First-principles data

| compound | case | functional | remark | ΔE$_{seg}$ for the lowest-energy segregation site, bulk RhAl substitutional reference (negative = attractive) [eV] |
|---|---|---|---|---|
| Ti substituting for Al at the Σ5 (310)[001] symmetric tilt grain boundary in CsCl-type RhAl | one solute atom per 0.84 nm² | PBEsol | not checked against measurements | -0.34 |